gas-phase reaction TiF4(PH3) → TiF4 + PH3 | PBE0-D3(BJ) | d(Ti-P) to the leaving ligand in the reactant 2.892 Å | overall Wiberg-Mayer bond order between the leaving ligand and the rest of the complex 0.26 | inverse compliance constant of the breaking bond 22 N/m | sum of Bader atomic charges over the leaving ligand in the reactant 0.10 e | D_e (frozen fragment geometries) 50 kJ/mol